| Compound | Symmetry | Case | Functional | Remark | Density of states within about 0.2 eV of the Fermi energy [states/eV per atom] |
|---|---|---|---|---|---|
| Hf2TaTiN2 | #38 | - | HSE06 hybrid DFT | - | 0.305 |
| Cs2KPdCl5F | Cm | on the lattice of Rb2KPdCl5F | DFT (PBEsol) | doubtful: the average over energy may be far from the value at the Fermi level itself, and can even change the other way | 0.506 |